Simulation summary

Q: What does PBEsol ΔSCF on r2SCAN+rVV10 geometries give for a surface O atom (bonded to Si, and to Hf of the adsorbate; 0.4 Å below the adsorbate-free surface's top heavy atom) beside the adsorbed product of the step Hf-O-H* + SiCl4 → Hf-O-SiCl3* + HCl (earlier: HfCl4 binds at O-H and loses Cl as HCl, then H2O replaces the grafted group's Cl with OH, releasing HCl (three times)) on SiO2(101) (α-cristobalite, single SiOH: 4.9 nm⁻²) (surface concentration Γ = 0.61 nm⁻²) (remark: its lab check passed, but had no case like this; the product may have lower forms)?
A: The BE(O 1s) relative to E_vac of the surface prior to adsorption (single-line experimental calibration) is 537.27 eV and the XPS chemical shift of O 1s from the substrate component is -0.67 eV.

Task: estimate the r2SCAN+rVV10 result for TiO2 (anatase, 8 f.u. cell, 1 Zr in place of Ti) ((101) film at -2% biaxial strain, space group Cm, the ideal anatase cell's axes) (remark: this method missed its lab check; the cell is polar, so this may be a frozen ferroelectric's response; r2SCAN+rVV10 missed a lab check of how strain shifts anatase's soft mode).
Answer: soft phonon frequency for polarization along a 227 1/cm, soft-mode frequency along the b axis 143 1/cm, soft-mode frequency along the c axis 310 1/cm, soft-mode fraction of the ionic dielectric constant along a 0.33, ratio of the soft-mode dielectric strength to the ionic permittivity along b 0.14 and proportion of the ionic dielectric response along c arising from the soft phonon 0.31

Task: estimate the r²SCAN result for the (110) surface plane of TiAl3 (titanium trialuminide) [No. 139] (D022 structure, 16.2 Å slab, relaxed in the 1×1 cell, cut between atomic planes 1.35 Å apart, with Al outermost on one side and Ti and Al on the other, on the side cut with Al outermost, for the Al atom 1.08 Å below the outermost atom) (remark: may depend on the slab's thickness; r2SCAN probably overstates the clean faces' magnetism).
Answer: outward displacement from the ideal bulk position 0.18 Å, in-plane shift Δr∥ from the bulk lattice site 0.00 Å, Bader charge -0.09 e and shortest Al-Ti interatomic distance 2.706 Å

Q: What does r2SCAN on HSE06 geometries give for Si on Al's site next to interstitial H in α-Al2O3 [R-3c] (charge +1, spin 1/2, about C1 symmetry, nucleus: O with 1 Si at 1.84 Å, 3 Al at 1.91 to 2.01 Å and 1 H at 2.06 Å, 2.06 Å from the atom with the most spin) (remark: this charge is never the stable one; in a test radical the isotropic part was over 25% off the all-electron value)?
A: The isotropic hyperfine interaction with the oxygen-17 nucleus is -44.8 MHz and the ¹⁷O dipolar hyperfine coupling T (A∥ = a_iso + 2T) is -7.97 MHz.

Task: estimate the r2SCAN ΔSCF result for a Ga atom (with a share of the trapped electrons; neighbours O at 1.84, 1.86 and 1.90 Å; nearest metal Zn at 2.51 Å; 1.63 Å from the defect) at an O vacancy (charge 0; the missing O was bonded to 1 Ga and 2 Zn; nearest metals Zn at 1.5 Å, Ga at 1.6 Å, Zn at 1.8 Å, Zn at 3.4 Å and In at 3.6 Å) in a-In–Ga–Zn–O with cation ratio In:Ga:Zn = 1:1:4 (remark: not checked against measurements; a learned potential made the glass).
Answer: Ga 2p core-level binding energy shift relative to the Ga average in the defect-free film -0.62 eV

Q: What does HSE06 on r2SCAN geometries give for an O atom (bonded to 1 In and 2 Ga; 2.65 Å from the defect) at an O vacancy holding two H (charge +2; as one H on metal and a hydroxyl; the missing O was bonded to 2 In and 1 Zn; nearest metals In at 2.1 Å, Zn at 2.1 Å, In at 2.2 Å, Ga at 2.9 Å and Zn at 3.4 Å) in amorphous InGaZnO4 quenched at 3 K/ps (remark: such values missed their lab check; a learned potential made the glass)?
A: The NQCC C_Q for ¹⁷O is 4.67 MHz.

Task: estimate the RPBE//r2SCAN+rVV10 result for the etch step *RuO2Cl + *Cl → RuO2Cl2(g) (the Ru is an adatom, and takes Cl from the terrace) on Ru(0001) with 6.0 Cl per nm² on its terrace (1.01 nm² cell) (remark: not checked against measurements; its electronic state is in doubt; the saddle may be that of another motion).
Answer: activation energy barrier 0.04 eV, barrier for the reverse step, starting from the adsorbed products 0.10 eV and overall energy barrier, desorption included (largest energy rise from any state to any later state) 2.30 eV

Task: estimate the B3LYP-D4/C-PCM result for the first transition state in the aqueous cleavage of the Si-N bond of Si(NH2)2F-NHSiH3 (a cluster model of silicon nitride) by F⁻ (no further explicit waters, etchant at 1 mol/L, associative path; at this point: Si-F forms).
Answer: Si(central)–N(leaving) bond length 1.717 Å, magnitude of the imaginary vibrational frequency 107 1/cm, forming Si–F bond distance 2.570 Å and angle θ between the incipient bond and the bond to the leaving group (LG) 75 degrees

Task: estimate the LDA on r2SCAN+rVV10 geometries result for a freestanding HfO2 membrane with (100) faces and 6 cation layers, derived from the monoclinic P21/c polymorph (O → 2 F substitution, 1 per 27 Å² on each side) (remark: not checked against measurements).
Answer: surface energy per unit area (mean of both faces, relative to the crystal and free HF and H2O at 0 K) 0.54 J m-2, relative energy ΔE with the bulk m-phase (P21/c) and isolated HF and H2O at 0 K as reference states 152.7 meV per cation, reaction energy relative to the bare film per O replaced by 2 F, consuming HF and releasing H2O (negative if favorable) -2.539 eV and size of the vacuum-level shift from one face to the other 0.00 eV

Task: estimate the r²SCAN result for wurtzite AlN with In on 4.17% of the cation sites and La on 4.17% of the cation sites (stress-free, one quasi-random Al44In2La2N48 cell) (remark: the same calculation in r2SCAN+rVV10 missed its lab check).
Answer: in-plane optical dielectric constant (perpendicular to c) 4.52 and ion-clamped dielectric constant parallel to c 4.67

Task: estimate the PBEsol + Landauer transport result for the B20 CoSi(001) / 7 atomic planes of Ti-terminated rock-salt TiN(111) / B20 CoSi(001) junction (written from the bottom layer up, lattice-matched with 5:12:5 surface cells, strains up to 2.4%, close-packed rows misoriented by 7° at the lower interface and 7° at the upper) (remark: the same calculation in r2SCAN missed its lab check on sharp joins of pure metals; an idealized interface; may not be converged; sensitive to the cell, as the crystal has few channels; its magnetic state is unsure).
Answer: specific resistance of the spin-up channel 94.6 fΩ m² and AR_↓ 94.4 fΩ m²

Q: What does ωB97X-D3(BJ) give for the protonolysis reaction ScCl3(g) + HCOOH(g) → Sc(HCOO)Cl2(g) + HCl(g)?
A: The change in entropy from reactants to products at 298 K and 1 bar is -24.8 J/(mol K) and the zero-point energy correction to the reaction enthalpy is -10.9 kJ mol⁻¹.

Task: estimate the r2SCAN+rVV10 result for the etch step (*C)3Si(OH) + HCl(g) → (*C)3SiCl + H2O(g) (HCl replacing OH) on 4H-SiC(0001) surface with each topmost Si atom capped by one OH (0.98 nm² surface cell) (remark: on the hexagonally stacked one of this polytype's two terraces).
Answer: Δμ⊥ per cell (outward positive, post-step minus pre-step surface, any gas product gone) -0.09 e Å

Task: estimate the HSE06 on r2SCAN geometries result for an In atom (with a share of the trapped electrons; neighbours O at 2.15, 2.19, 2.30 and 2.46 Å; nearest metal Zn at 2.64 Å; 4.89 Å from the defect) at interstitial H (charge -1; as a hydroxyl; nearest metals Zn at 2.1 Å, In at 2.4 Å, Zn at 2.5 Å, Zn at 2.6 Å and Zn at 2.9 Å) in a-In–Ga–Zn–O with cation ratio In:Ga:Zn = 5:1:6 (remark: such values missed their lab check, which had only other elements; a learned potential made the glass; the structure isn't a minimum in HSE06; it may ionize in a larger cell; metals trap two of the electrons, and in HSE06 such forms are almost never as stable as charge +1; includes a lasting rearrangement of the glass).
Answer: ¹¹⁵In C_Q -308 MHz and EFG asymmetry parameter η 0.28

Q: What does scalar-relativistic ωB97M-V give for a neutral Si atom interacting with a neutral Pd atom in vacuum (vs. Ecm, classical scattering on the repulsive part of V(r), lowest state found) (remark: not checked against measurements)?
A: The momentum transfer cross-section σmt at a collision energy of 100 eV is 3.61 Å², the momentum transfer cross-section σmt at a collision energy of 300 eV is 2.27 Å², the momentum transfer cross-section σmt at a collision energy of 1000 eV is 1.15 Å² and the momentum transfer cross-section σmt at a collision energy of 3000 eV is 0.553 Å².

Task: estimate the HISS result for N on O's site in amorphous In-Zn oxide (In:Zn = 1:5) (at an O site originally bonded to Zn at 1.96 Å, Zn at 1.99 Å, Zn at 2.01 Å, Zn at 2.09 Å) (remark: a learned potential made the glass; not checked against measurements, and a related check on crystals missed; one site in one model).
Answer: energy change on filling the oxygen vacancy from ½N2 (charge 0 before and -1 after, Fermi level at the conduction band edge, negative if favourable) -0.05 eV and energy change on filling the oxygen vacancy from ½N2 (charge +2 before and -1 after, Fermi level at the conduction band edge, negative if favourable) -0.02 eV